Relaxed structures from a DFT study of Mn substituting for Ni at the coincidence interface of Si-terminated NiSi2(111) with O-terminated α-quartz SiO2(0001)

They can include metastable forms and reference structures, such as a clean host or a free molecule. Learned potentials proposed many of the starting structures, and made any amorphous part.

A periodic cell (MnNi31Si64), relaxed in r2SCAN:
96
Lattice="10.7722 0 0 0 10.7722 0 0 0 10.7722" pbc="T T T"
Si 1.361 1.346 1.343
Si 4.055 1.33 1.33
Si 6.714 1.329 1.328
Si 9.41 1.346 1.344
Si 1.339 4.047 1.345
Si 4.039 4.024 1.343
Si 6.731 4.024 1.344
Si 9.432 4.045 1.344
Si 1.338 6.726 1.344
Si 4.039 6.75 1.343
Si 6.73 6.747 1.343
Si 9.431 6.726 1.344
Si 1.36 9.427 1.344
Si 4.054 9.443 1.328
Si 6.715 9.443 1.328
Si 9.408 9.427 1.343
Ni 2.668 0 2.715
Ni 8.101 0 2.714
Ni -0.001 2.692 2.69
Ni 5.384 2.716 2.714
Ni 2.693 5.387 2.689
Ni 8.077 5.385 2.689
Ni 5.384 8.057 2.713
Ni 10.77 8.08 2.689
Si 1.339 1.348 4.045
Si 4.038 1.346 4.022
Si 6.731 1.347 4.023
Si 9.431 1.347 4.044
Si 1.347 4.038 4.035
Si 4.038 4.047 4.044
Si 6.732 4.045 4.044
Si 9.423 4.038 4.036
Si 1.347 6.735 4.035
Si 4.037 6.726 4.044
Si 6.732 6.726 4.044
Si 9.422 6.734 4.035
Si 1.337 9.425 4.043
Si 4.039 9.427 4.022
Si 6.73 9.427 4.021
Si 9.431 9.426 4.044
Ni 5.385 0 5.384
Ni 10.771 0 5.384
Ni 2.693 2.693 5.384
Ni 8.077 2.692 5.384
Ni 5.385 5.387 5.384
Ni 10.771 5.386 5.384
Ni 2.692 8.081 5.383
Ni 8.076 8.081 5.383
Si 1.338 1.347 6.723
Si 4.039 1.347 6.746
Si 6.731 1.346 6.745
Si 9.432 1.348 6.724
Si 1.348 4.039 6.732
Si 4.037 4.047 6.723
Si 6.732 4.047 6.723
Si 9.423 4.038 6.732
Si 1.346 6.735 6.732
Si 4.038 6.728 6.723
Si 6.731 6.726 6.723
Si 9.423 6.735 6.732
Si 1.338 9.426 6.724
Si 4.038 9.427 6.745
Si 6.731 9.427 6.745
Si 9.431 9.425 6.722
Ni 2.668 0 8.054
Ni 8.102 0.001 8.053
Ni -0.001 2.692 8.078
Ni 5.385 2.716 8.054
Ni 2.693 5.388 8.078
Ni 8.076 5.386 8.078
Ni 5.385 8.057 8.053
Ni 10.77 8.081 8.077
Si 1.361 1.346 9.425
Si 4.054 1.33 9.44
Si 6.716 1.33 9.439
Si 9.409 1.346 9.423
Si 1.339 4.047 9.423
Si 4.039 4.026 9.424
Si 6.731 4.024 9.424
Si 9.431 4.047 9.423
Si 1.338 6.728 9.423
Si 4.039 6.749 9.424
Si 6.73 6.749 9.424
Si 9.431 6.726 9.422
Si 1.359 9.427 9.423
Si 4.055 9.444 9.44
Si 6.714 9.443 9.438
Si 9.409 9.427 9.424
Mn 5.385 0 10.769
Ni 10.771 0 10.77
Ni 2.67 2.716 10.77
Ni 8.101 2.715 10.769
Ni 5.385 5.386 10.77
Ni 10.771 5.387 10.769
Ni 2.669 8.059 10.77
Ni 8.099 8.057 10.769

A periodic cell (MnNi36O48Si94), relaxed in r2SCAN with the first 33 atoms held:
179
Lattice="9.52 3.2978 0 -7.616 6.5957 0 -0.1953 -0.3357 27.5296" pbc="T T T"
Si -4.753 6.442 22.61
Si -0.022 7.899 22.603
Si -1.244 3.285 22.786
Si 3.394 4.51 22.949
O 3.27 1.289 23.214
O 0.032 6.485 23.381
O -1.68 4.636 23.582
O -0.311 2.35 23.738
O 7.643 2.522 23.679
O -5.038 5.407 23.823
O 2.839 5.8 23.769
O 3.867 3.497 24.172
Si -0.934 5.776 24.534
Si 3.783 1.877 24.675
Si 0.15 2.378 25.323
Si 2.154 5.787 25.291
Si 0.15 8.963 25.319
Si -5.512 5.615 25.396
Si 5.957 5.669 25.535
Ni -1.815 7.686 25.906
Ni 2.075 1.288 26.141
Ni 4.016 4.518 26.146
Ni 0.282 4.607 26.116
Ni 2.062 7.893 26.2
Ni -1.741 1.216 26.251
Ni -3.65 4.499 26.314
Si 5.871 3.309 26.742
Si 0.188 0.184 26.756
Si 2.116 3.443 26.841
Si -1.652 3.479 26.819
Si -3.659 6.703 26.821
Si 3.953 6.721 26.774
Si 0.157 6.785 26.802
Si -1.546 8.124 0.724
Si 4.196 4.809 0.843
Si 0.423 4.875 0.848
Si -1.51 1.57 0.925
Si 2.298 1.582 0.859
Si 2.29 8.172 0.896
Si -3.374 4.891 0.963
Ni 6.104 3.719 1.634
Ni 4.213 7.024 1.634
Ni 0.398 0.48 1.7
Ni -1.469 3.763 1.716
Ni 2.306 3.765 1.724
Ni -3.419 7.081 1.71
Ni 0.373 7.074 1.676
Si 0.416 2.662 2.446
Si 4.205 2.661 2.432
Si -5.322 5.945 2.4
Si 6.122 5.938 2.394
Si -1.504 5.973 2.424
Si 2.287 5.969 2.404
Si 0.393 9.26 2.403
Si 0.393 0.461 4.009
Si -1.49 3.762 4.011
Si 2.31 3.751 4.012
Si 6.097 3.752 3.952
Si -3.413 7.047 3.999
Si 4.199 7.039 3.962
Si 0.396 7.065 3.979
Ni -5.319 5.92 4.742
Ni 2.294 5.962 4.75
Ni 6.104 5.954 4.73
Ni 0.379 9.265 4.737
Ni 4.215 2.646 4.767
Ni 0.41 2.656 4.787
Ni -1.497 5.959 4.757
Si 2.311 1.508 5.523
Si -1.529 1.573 5.522
Si -3.405 4.849 5.523
Si 0.418 4.868 5.546
Si 4.203 4.857 5.49
Si -1.5 8.145 5.537
Si 2.286 8.152 5.515
Si 0.404 2.64 7.106
Si 4.207 2.583 7.087
Si -1.459 5.965 7.09
Si 6.015 6.007 7.146
Si 0.361 9.267 7.073
Si -5.318 5.808 7.174
Si 2.386 6.005 7.161
Ni 4.202 4.734 7.735
Ni 2.298 1.477 7.799
Ni -1.532 1.573 7.805
Ni -3.308 4.905 7.801
Ni 0.425 4.853 7.843
Ni 2.195 8.193 7.782
Ni -1.488 8.129 7.858
Si 0.373 0.438 8.573
Si -1.5 3.747 8.586
Si 2.319 3.704 8.552
Si 6.094 3.744 8.575
Si -3.39 7.034 8.636
Si 0.419 7.051 8.656
Ni 4.194 7.048 8.775
Si 4.172 5.067 10.028
Si -1.5 1.481 10.142
Si 2.343 1.512 10.143
Si -3.541 4.752 10.162
Si 0.357 4.857 10.194
Si 2.479 8.06 10.157
Si -1.438 8.148 10.257
Ni 0.449 0.416 10.816
Ni -1.578 3.685 10.829
Ni 2.267 3.742 10.782
Ni 6.055 3.776 10.813
Ni -3.363 7.018 10.914
Ni 0.505 7.078 10.935
Ni 4.256 7.085 11.381
Si 4.177 2.615 11.525
Si 0.421 2.615 11.562
Si 8.011 2.745 11.733
Si -1.427 5.933 11.661
Si -5.293 6.004 11.698
Si 2.222 5.85 11.785
Si 6.155 5.825 11.844
Mn 4.1 4.738 12.387
Si -1.319 3.003 13.111
Si 4.039 6.558 13.726
Si 8.073 4.01 13.809
Si -0.952 5.215 13.88
Si 3.798 3.27 14.027
O 2.901 7.521 14.45
O -0.141 0.083 14.574
O 4.642 1.982 14.594
O 0.526 5.087 14.6
O 2.344 3.088 14.764
O -1.841 6.153 14.845
O 5.297 6.595 14.805
O 6.853 4.224 14.912
Si 2.187 8.637 15.392
Si 1.307 4.038 15.575
Si -2.619 7.349 15.598
Si 6.043 5.429 15.671
O 0.811 8.065 16.024
O -3.941 6.658 16.187
O 0.232 3.062 16.31
O 4.879 4.645 16.491
O -2.421 2.967 16.562
O 2.21 4.883 16.63
O -6.367 5.776 16.601
O -1.7 7.923 16.792
Si -1.026 3.194 17.341
Si -4.977 6.166 17.309
Si -0.186 8.188 17.291
Si 3.584 4.654 17.473
O -0.911 4.682 17.948
O 7.476 3.044 18.005
O -4.454 4.86 18.128
O 3.523 3.214 18.187
O 2.403 0.789 18.334
O 0.245 7.051 18.351
O -0.988 2.104 18.522
O 3.748 5.857 18.515
Si -0.336 5.72 19.05
Si 2.985 2.041 19.162
Si 7.896 4.071 19.185
Si 4.34 7.187 19.21
O 3.106 7.988 19.847
O 0.889 5.082 19.902
O -1.607 6.126 19.944
O 1.731 2.589 20.01
O -0.463 0.15 20.088
O 4.236 1.566 20.07
O 6.596 4.414 20.105
O -4.125 3.428 20.342
Si 1.108 3.796 20.874
Si -2.472 7.097 20.885
Si 2.319 8.952 20.862
Si 5.891 5.424 21.169
O -0.371 3.496 21.442
O -3.472 6.089 21.683
O -6.119 6.469 21.745
O 1.294 8.013 21.686
O -1.425 7.963 21.781
O 4.616 4.763 21.927
O 2.13 4.01 22.095
O -2.595 2.54 22.329

A periodic cell (MnNi36O48Si94), relaxed in r2SCAN with the first 33 atoms held:
179
Lattice="9.52 3.2978 0 -7.616 6.5957 0 -0.1953 -0.3357 27.5296" pbc="T T T"
Si -4.753 6.442 22.61
Si -0.022 7.899 22.603
Si -1.244 3.285 22.786
Si 3.394 4.51 22.949
O 3.27 1.289 23.214
O 0.032 6.485 23.381
O -1.68 4.636 23.582
O -0.311 2.35 23.738
O 7.643 2.522 23.679
O -5.038 5.407 23.823
O 2.839 5.8 23.769
O 3.867 3.497 24.172
Si -0.934 5.776 24.534
Si 3.783 1.877 24.675
Si 0.15 2.378 25.323
Si 2.154 5.787 25.291
Si 0.15 8.963 25.319
Si -5.512 5.615 25.396
Si 5.957 5.669 25.535
Ni -1.815 7.686 25.906
Ni 2.075 1.288 26.141
Ni 4.016 4.518 26.146
Ni 0.282 4.607 26.116
Ni 2.062 7.893 26.2
Ni -1.741 1.216 26.251
Ni -3.65 4.499 26.314
Si 5.871 3.309 26.742
Si 0.188 0.184 26.756
Si 2.116 3.443 26.841
Si -1.652 3.479 26.819
Si -3.659 6.703 26.821
Si 3.953 6.721 26.774
Si 0.157 6.785 26.802
Si -1.54 8.126 0.726
Si 4.204 4.812 0.843
Si 0.431 4.878 0.848
Si -1.5 1.572 0.926
Si 2.307 1.584 0.859
Si 2.3 8.174 0.895
Si -3.364 4.892 0.963
Ni 6.112 3.723 1.633
Ni 4.224 7.027 1.634
Ni 0.409 0.481 1.699
Ni -1.46 3.766 1.717
Ni 2.314 3.769 1.724
Ni -3.41 7.081 1.711
Ni 0.383 7.078 1.672
Si 0.425 2.664 2.443
Si 4.214 2.663 2.423
Si -5.312 5.948 2.401
Si 6.133 5.941 2.394
Si -1.493 5.977 2.423
Si 2.297 5.975 2.397
Si 0.403 9.264 2.398
Si 0.408 0.466 4.007
Si -1.474 3.767 4.013
Si 2.326 3.755 4.012
Si 6.112 3.758 3.952
Si -3.396 7.048 4.001
Si 4.219 7.046 3.962
Si 0.416 7.068 3.975
Ni -5.304 5.928 4.745
Ni 2.317 5.971 4.742
Ni 6.124 5.959 4.732
Ni 0.395 9.268 4.726
Ni 4.231 2.646 4.756
Ni 0.423 2.66 4.779
Ni -1.475 5.966 4.755
Si 2.326 1.519 5.52
Si -1.509 1.572 5.52
Si -3.384 4.855 5.521
Si 0.441 4.873 5.536
Si 4.221 4.857 5.48
Si -1.482 8.153 5.533
Si 2.301 8.159 5.512
Si 0.43 2.644 7.1
Si 4.227 2.579 7.082
Si -1.424 5.967 7.089
Si 0.383 9.273 7.064
Si -5.292 5.802 7.176
Si 2.434 6.014 7.159
Si 6.027 6.011 7.152
Ni 4.227 4.717 7.729
Ni 2.321 1.487 7.796
Ni -1.506 1.573 7.799
Ni -3.271 4.91 7.798
Ni 0.475 4.862 7.826
Ni -1.47 8.137 7.85
Ni 2.211 8.2 7.78
Si 0.406 0.437 8.584
Si 2.349 3.711 8.568
Si -1.459 3.756 8.56
Si 6.124 3.752 8.582
Si -3.372 7.032 8.637
Si 0.44 7.055 8.646
Ni 4.226 7.042 8.699
Si 4.219 5.044 10.043
Si -1.468 1.507 10.138
Si 2.355 1.524 10.142
Si -3.515 4.747 10.174
Si 0.42 4.891 10.183
Si 2.497 8.08 10.152
Si -1.437 8.173 10.241
Ni 0.471 0.44 10.825
Ni -1.465 3.724 10.786
Ni 2.312 3.758 10.803
Ni 6.093 3.8 10.823
Ni -3.36 7.03 10.904
Ni 0.474 7.108 10.908
Mn 4.255 7.016 11.378
Si 4.22 2.613 11.485
Si 0.462 2.625 11.577
Si -1.424 5.945 11.641
Si 8.045 2.752 11.735
Si -5.276 5.941 11.657
Si 2.284 5.934 11.652
Si 6.199 5.926 11.732
Ni 4.12 4.643 12.458
Si -1.336 3.01 13.084
Si 4.101 6.861 13.598
Si 8.064 4.022 13.796
Si -0.957 5.21 13.852
Si 3.782 3.229 14.083
O 2.907 7.582 14.491
O -0.17 0.132 14.622
O 4.615 1.929 14.6
O 0.525 5.088 14.573
O 5.274 6.569 14.724
O 2.308 3.067 14.766
O 6.798 4.221 14.856
O -1.862 6.103 14.85
Si 2.151 8.674 15.423
Si 1.264 4.029 15.566
Si 5.991 5.421 15.622
Si -2.646 7.29 15.602
O 0.768 8.072 16.012
O -3.987 6.613 16.165
O 0.167 3.062 16.276
O 4.815 4.638 16.43
O -2.484 2.947 16.541
O 2.157 4.853 16.645
O -6.428 5.796 16.66
O -1.739 7.874 16.8
Si -1.084 3.174 17.318
Si -5.006 6.155 17.32
Si -0.222 8.156 17.287
Si 3.551 4.644 17.457
O 7.426 3.002 18.019
O -0.965 4.65 17.954
O -4.47 4.846 18.12
O 3.524 3.21 18.183
O 2.419 0.786 18.339
O 0.231 7.007 18.322
O -1.027 2.069 18.483
O 3.738 5.848 18.492
Si -0.355 5.688 19.038
Si 2.995 2.038 19.166
Si 7.882 4.04 19.177
Si 4.337 7.166 19.204
O 0.882 5.053 19.876
O 3.112 7.963 19.862
O 1.739 2.574 20.019
O -1.605 6.115 19.952
O -0.448 0.132 20.054
O 4.249 1.567 20.067
O 6.605 4.384 20.125
O -4.114 3.4 20.318
Si 1.108 3.786 20.871
Si -2.469 7.092 20.887
Si 2.323 8.945 20.857
Si 5.896 5.41 21.17
O -0.371 3.49 21.441
O -3.474 6.087 21.681
O -6.118 6.468 21.741
O 1.291 8.018 21.683
O -1.425 7.96 21.783
O 4.617 4.761 21.929
O 2.13 4.019 22.089
O -2.596 2.543 22.328

A periodic cell (MnNi36O48Si94, net moment 0.9 μB), relaxed in r2SCAN with the first 33 atoms held:
179
Lattice="9.52 3.2978 0 -7.616 6.5957 0 -0.1953 -0.3357 27.5296" pbc="T T T"
Si -4.753 6.442 22.61
Si -0.022 7.899 22.603
Si -1.244 3.285 22.786
Si 3.394 4.51 22.949
O 3.27 1.289 23.214
O 0.032 6.485 23.381
O -1.68 4.636 23.582
O -0.311 2.35 23.738
O 7.643 2.522 23.679
O -5.038 5.407 23.823
O 2.839 5.8 23.769
O 3.867 3.497 24.172
Si -0.934 5.776 24.534
Si 3.783 1.877 24.675
Si 0.15 2.378 25.323
Si 2.154 5.787 25.291
Si 0.15 8.963 25.319
Si -5.512 5.615 25.396
Si 5.957 5.669 25.535
Ni -1.815 7.686 25.906
Ni 2.075 1.288 26.141
Ni 4.016 4.518 26.146
Ni 0.282 4.607 26.116
Ni 2.062 7.893 26.2
Ni -1.741 1.216 26.251
Ni -3.65 4.499 26.314
Si 5.871 3.309 26.742
Si 0.188 0.184 26.756
Si 2.116 3.443 26.841
Si -1.652 3.479 26.819
Si -3.659 6.703 26.821
Si 3.953 6.721 26.774
Si 0.157 6.785 26.802
Si -1.549 8.129 0.724
Si 4.195 4.811 0.845
Si 0.422 4.881 0.847
Si -1.513 1.577 0.925
Si 2.295 1.587 0.859
Si 2.287 8.176 0.896
Si -3.374 4.897 0.964
Ni 6.102 3.723 1.638
Ni 4.213 7.028 1.632
Ni 0.393 0.485 1.699
Ni -1.47 3.772 1.718
Ni 2.302 3.77 1.727
Ni -3.424 7.088 1.708
Ni 0.368 7.081 1.675
Si 0.411 2.666 2.449
Si 4.2 2.667 2.432
Si 6.122 5.943 2.392
Si -5.327 5.951 2.396
Si -1.51 5.982 2.428
Si 2.283 5.977 2.398
Si 0.39 9.265 2.409
Si 0.387 0.468 4.008
Si -1.493 3.773 4.015
Si 2.303 3.758 4.017
Si 6.096 3.759 3.958
Si 4.198 7.045 3.961
Si -3.419 7.061 3.998
Si 0.389 7.072 3.98
Ni -5.324 5.929 4.73
Ni 2.289 5.975 4.739
Ni 6.107 5.962 4.726
Ni 0.379 9.27 4.744
Ni 0.402 2.661 4.791
Ni 4.209 2.656 4.769
Ni -1.509 5.974 4.76
Si 2.304 1.515 5.524
Si -1.532 1.578 5.531
Si -3.415 4.855 5.524
Si 0.412 4.881 5.537
Si 4.197 4.872 5.481
Si -1.507 8.161 5.545
Si 2.288 8.159 5.519
Si 4.192 2.612 7.1
Si 0.406 2.655 7.115
Si -1.474 5.984 7.094
Si 6.02 6.013 7.148
Si 0.363 9.274 7.082
Si -5.32 5.826 7.161
Si 2.379 6.009 7.163
Ni 4.197 4.768 7.724
Ni 2.297 1.486 7.795
Ni -1.538 1.579 7.814
Ni -3.324 4.906 7.799
Ni 0.42 4.878 7.821
Ni 2.209 8.198 7.783
Ni -1.503 8.156 7.863
Si 0.38 0.448 8.586
Si 2.305 3.714 8.599
Si -1.49 3.768 8.57
Si 6.077 3.769 8.588
Si -3.399 7.042 8.637
Si 0.409 7.066 8.642
Ni 4.199 7.051 8.847
Si 4.144 5.034 10.046
Si -1.487 1.48 10.15
Si 2.339 1.522 10.152
Si -3.53 4.724 10.167
Si 0.391 4.875 10.186
Si 2.479 8.066 10.157
Si -1.48 8.179 10.262
Ni 0.441 0.393 10.837
Ni -1.528 3.693 10.803
Ni 6.038 3.813 10.837
Mn 2.307 3.761 10.87
Ni -3.349 6.951 10.908
Ni 0.464 7.161 10.907
Si 4.158 2.576 11.505
Ni 4.259 7.075 11.46
Si 0.442 2.611 11.568
Si -1.387 5.933 11.64
Si 2.218 5.895 11.627
Si 7.983 2.77 11.746
Si -5.294 6.015 11.703
Si 6.204 5.895 11.766
Ni 4.174 4.778 12.488
Si -1.345 3.017 13.096
Si 4.078 6.684 13.699
Si 8.078 4.027 13.8
Si 3.776 3.171 13.937
Si -0.936 5.217 13.862
O 2.894 7.531 14.47
O -0.147 0.099 14.585
O 4.656 1.972 14.613
O 0.542 5.081 14.58
O 2.316 3.057 14.665
O -1.822 6.146 14.841
O 5.31 6.603 14.789
O 6.843 4.237 14.887
Si 2.174 8.655 15.405
Si 1.33 4.017 15.53
Si -2.609 7.327 15.603
Si 6.061 5.446 15.664
O 0.801 8.071 16.028
O -3.94 6.635 16.175
O 0.268 3.056 16.303
O -2.382 2.994 16.52
O 4.931 4.68 16.531
O 2.263 4.852 16.564
O -6.378 5.792 16.611
O -1.704 7.897 16.81
Si -0.998 3.197 17.323
Si -4.976 6.163 17.307
Si -0.191 8.184 17.301
Si 3.605 4.655 17.462
O -0.884 4.68 17.942
O 7.467 3.041 18.009
O -4.464 4.849 18.118
O 3.538 3.217 18.18
O 2.422 0.792 18.327
O 0.256 7.053 18.361
O -0.988 2.102 18.499
O 3.707 5.861 18.511
Si -0.328 5.719 19.053
Si 2.997 2.046 19.157
Si 7.895 4.077 19.179
Si 4.322 7.183 19.203
O 3.1 8.002 19.841
O 0.894 5.084 19.911
O -1.607 6.119 19.94
O 1.74 2.593 20.003
O -0.465 0.162 20.088
O 4.244 1.568 20.067
O 6.598 4.424 20.1
O -4.142 3.424 20.334
Si 1.111 3.792 20.875
Si -2.47 7.093 20.882
Si 2.315 8.961 20.861
Si 5.887 5.428 21.166
O -0.368 3.489 21.441
O -3.473 6.088 21.68
O -6.12 6.473 21.747
O 1.293 8.019 21.684
O -1.424 7.958 21.779
O 4.616 4.762 21.927
O 2.131 4.005 22.099
O -2.599 2.549 22.324

A periodic cell (MnNi36O48Si94, net moment 1.6 μB), relaxed in r2SCAN with the first 33 atoms held:
179
Lattice="9.52 3.2978 0 -7.616 6.5957 0 -0.1953 -0.3357 27.5296" pbc="T T T"
Si -4.753 6.442 22.61
Si -0.022 7.899 22.603
Si -1.244 3.285 22.786
Si 3.394 4.51 22.949
O 3.27 1.289 23.214
O 0.032 6.485 23.381
O -1.68 4.636 23.582
O -0.311 2.35 23.738
O 7.643 2.522 23.679
O -5.038 5.407 23.823
O 2.839 5.8 23.769
O 3.867 3.497 24.172
Si -0.934 5.776 24.534
Si 3.783 1.877 24.675
Si 0.15 2.378 25.323
Si 2.154 5.787 25.291
Si 0.15 8.963 25.319
Si -5.512 5.615 25.396
Si 5.957 5.669 25.535
Ni -1.815 7.686 25.906
Ni 2.075 1.288 26.141
Ni 4.016 4.518 26.146
Ni 0.282 4.607 26.116
Ni 2.062 7.893 26.2
Ni -1.741 1.216 26.251
Ni -3.65 4.499 26.314
Si 5.871 3.309 26.742
Si 0.188 0.184 26.756
Si 2.116 3.443 26.841
Si -1.652 3.479 26.819
Si -3.659 6.703 26.821
Si 3.953 6.721 26.774
Si 0.157 6.785 26.802
Si -1.551 8.13 0.722
Si 4.193 4.817 0.845
Si 0.42 4.884 0.847
Si -1.516 1.581 0.926
Si 2.295 1.59 0.859
Si 2.285 8.181 0.895
Si -3.377 4.903 0.963
Ni 6.099 3.725 1.635
Ni 4.208 7.036 1.633
Ni 0.392 0.49 1.697
Ni -1.474 3.777 1.717
Ni 2.302 3.775 1.726
Ni -3.424 7.092 1.713
Ni 0.365 7.085 1.674
Si 0.409 2.673 2.445
Si 4.199 2.671 2.433
Si 6.118 5.947 2.388
Si -5.328 5.959 2.399
Si -1.511 5.986 2.43
Si 2.281 5.983 2.396
Si 0.389 9.27 2.405
Si 0.385 0.478 4.006
Si -1.502 3.782 4.013
Si 2.301 3.765 4.014
Si 6.091 3.764 3.955
Si -3.42 7.068 4.003
Si 0.387 7.08 3.977
Si 4.193 7.06 3.961
Ni -5.327 5.946 4.741
Ni 2.287 5.983 4.735
Ni 6.096 5.967 4.718
Ni 0.377 9.278 4.739
Ni 0.394 2.673 4.782
Ni 4.206 2.664 4.774
Ni -1.508 5.98 4.768
Si 2.298 1.533 5.527
Si -1.541 1.587 5.517
Si -3.419 4.862 5.518
Si 0.412 4.889 5.537
Si 4.192 4.879 5.483
Si -1.508 8.168 5.547
Si 2.286 8.169 5.513
Si 4.194 2.605 7.102
Si 0.388 2.664 7.099
Si -1.482 5.994 7.104
Si 2.376 6.023 7.148
Si 6.001 6.018 7.137
Si 0.36 9.284 7.075
Si -5.32 5.844 7.177
Ni 4.184 4.764 7.733
Ni 2.282 1.515 7.804
Ni -1.554 1.593 7.797
Ni -3.331 4.905 7.786
Ni 0.428 4.883 7.822
Ni 2.205 8.204 7.776
Ni -1.502 8.165 7.87
Si 0.358 0.462 8.565
Si 2.304 3.73 8.56
Si -1.501 3.779 8.555
Si 6.076 3.773 8.588
Si 0.405 7.084 8.644
Si -3.406 7.045 8.668
Ni 4.187 7.061 8.839
Si 4.156 5.06 10.04
Si -1.516 1.524 10.128
Si 2.325 1.548 10.155
Si -3.565 4.756 10.16
Si 0.372 4.932 10.166
Si 2.485 8.102 10.152
Si -1.475 8.224 10.29
Ni 0.399 0.448 10.808
Ni -1.492 3.735 10.788
Ni 2.261 3.827 10.8
Ni 6.01 3.88 10.833
Ni 0.496 7.174 10.913
Mn -3.382 6.991 11.001
Si 4.135 2.63 11.525
Ni 4.234 7.069 11.458
Si 0.435 2.636 11.559
Si -3.313 2.664 11.74
Si 7.958 2.806 11.725
Si 2.199 5.944 11.687
Si -5.359 6.035 11.698
Si -1.354 5.976 11.683
Ni 4.052 4.767 12.466
Si -1.348 3.035 13.092
Si 4.05 6.682 13.689
Si 8.061 4.035 13.787
Si 3.763 3.077 13.903
Si -0.909 5.217 13.877
O 2.886 7.546 14.469
O -0.168 0.103 14.574
O 2.301 2.983 14.635
O 0.576 5.052 14.571
O 4.691 1.98 14.669
O 5.277 6.566 14.778
O 6.823 4.235 14.868
O -1.773 6.148 14.873
Si 2.164 8.667 15.402
Si 1.353 3.975 15.513
Si -2.583 7.315 15.634
Si 6.063 5.444 15.663
O 0.801 8.075 16.038
O -3.921 6.611 16.174
O 0.286 3.041 16.309
O -2.362 3.011 16.477
O 2.31 4.81 16.522
O 4.974 4.683 16.579
O -6.379 5.816 16.597
O -1.696 7.875 16.858
Si -0.992 3.202 17.311
Si -4.973 6.158 17.3
Si -0.178 8.178 17.322
Si 3.622 4.644 17.467
O -0.872 4.685 17.93
O 7.477 3.037 18.023
O -4.479 4.833 18.105
O 3.549 3.213 18.196
O 2.435 0.787 18.321
O 0.282 7.048 18.378
O -1.007 2.111 18.491
O 3.673 5.862 18.509
Si -0.319 5.713 19.054
Si 3.003 2.037 19.161
Si 7.891 4.086 19.184
Si 4.301 7.18 19.197
O 3.087 8.016 19.829
O 0.898 5.068 19.909
O -1.602 6.11 19.939
O 1.743 2.578 20.006
O -0.466 0.185 20.101
O 4.248 1.557 20.071
O 6.59 4.431 20.098
O -4.164 3.422 20.33
Si 1.114 3.78 20.876
Si -2.465 7.083 20.883
Si 2.31 8.971 20.86
Si 5.88 5.434 21.164
O -0.366 3.482 21.441
O -3.471 6.082 21.683
O -6.118 6.473 21.746
O 1.29 8.024 21.681
O -1.422 7.953 21.778
O 4.616 4.762 21.928
O 2.133 3.999 22.099
O -2.603 2.559 22.318
